First-principles data

Task: estimate the one-shot HSE06 on r2SCAN+rVV10 orbitals and geometries result for an isolated AlN(100) slab of 8 cation planes built from the B1 (Fm-3m) phase (2×2 cell, with 2 H2O taken up on each face per 32 Å² cell) (remark: not checked against measurements; it may have no barrier to the lower form; only metastable).
Answer: total energy minus the energies of bulk wurtzite (B4, P63mc) and isolated H2O at 0 K 247.5 meV per cation